{"compound": "ordered Al0.5Ga0.5As (11-20) surface", "space_group": "P3m1, no. 156", "system": "8.0 Å slab", "method": "PBE+D3(BJ)", "ionisation energy [eV]": 5.28}
{"compound": "MoSi2-type Cr2Al", "system": "silicon substitutional on aluminum (Si_Al), 1 in every 9 substituted", "method": "DFT-PBE", "substitutional energy [eV]": -0.36}